Calculated properties

[HSE06] 4H-SiC, phosphorus on the silicon site neighboring oxygen on the carbon site (P(Si)–O(C)), 4H crystal, complex on hexagonal (h) carbon and cubic (k) silicon sites, Q = +2, electron spin 1/2, roughly Cs geometry: combined contribution of all carbon atoms to the net spin magnetisation = 0.26 electrons, combined contribution of all oxygen atoms to the net spin magnetisation = 0.09 electrons, combined contribution of all phosphorus atoms to the net spin magnetisation = 0.50 electrons, combined contribution of all silicon atoms to the net spin magnetisation = 0.15 electrons